Computed values

Task: estimate the r²SCAN+rVV10 result for an R-type MoSe2 homobilayer switching from AbA BcB to AbA CaC stacking by interlayer sliding (under +1% biaxial strain, stacking listed bottom to top, anions in uppercase) (remark: not checked against measurements).
Answer: interlayer shear strength 430 MPa, monolayer 2D elastic constant C11 112.7 N/m and monolayer 2D elastic constant C12 26.6 N/m

Task: estimate the r²SCAN+rVV10 result for tetragonal (P42/nmc) Hf0.5Zr0.5O2 with Y on 12.5% of the cation sites and compensating vacancies on 3.12% of the O sites (clamped to the polar phase's (001) plane at 0% biaxial strain, in its own lowest orientation, one quasi-random Hf14Zr14Y4O62 cell) (remark: the tetragonal cell is distorted, and is tetragonal only on average).
Answer: ρ 7.793 g cm⁻³ and effective polar phonon frequency 258 cm^-1

Task: estimate the r²SCAN result for a Ga atom (bonded to 5 O; 3.57 Å from the defect) at an O vacancy holding one H (charge -1; as H on metal; the missing O was bonded to 3 Ga; nearest metals Ga at 1.5 Å, Ga at 1.7 Å, Ga at 1.9 Å, Ga at 3.3 Å and Ga at 3.5 Å) in amorphous Ga-Zn oxide (Ga:Zn = 5:1) (remark: not checked against measurements; a learned potential made the glass; metals trap two of the electrons, and in HSE06 such forms are almost never as stable as charge +1; without the cell's charged background, about 0.2 eV higher per unit of positive charge; with the core hole its sign may differ).
Answer: Ga 1s binding energy shift in the initial-state approximation, relative to the Ga mean in the pristine film -0.09 eV and initial-state ΔBE(Ga 1s) vs. the same atom without the defect -0.15 eV

Q: What does optB88-vdW//rev-vdW-DF2 give for the reaction BOC(CH3)(CHC(CH3)(O))* → acac* + B* on Rh(111) (acac: acetylacetonate) (remark: the same calculation in rev-vdW-DF2 missed its lab check; a much lower path may exist)?
A: The activation barrier relative to the adsorbed reactant is 1.55 eV.